Calculated properties

Al (Fm$\bar{3}$m), decohesion at a (111) layer of osmium atoms substituting for aluminum, Γ_Os = 3.63 nm⁻² (1 per 4 primitive 2D cells), cell charge q = 0, cleaved between atomic planes spaced by 2.30 Å by PBEsol on rescaled r²SCAN geometries (remark: not checked against measurements) -> change in rigid work of separation per Os atom relative to the pure crystal 0.93 eV, critical stress σ$_c$ for rigid cleavage, estimated at the r²SCAN peak-stress opening 16.4 GPa, relative change in cohesive strength vs. the pure crystal (estimated at the r2SCAN peak-stress separation) 35.1 %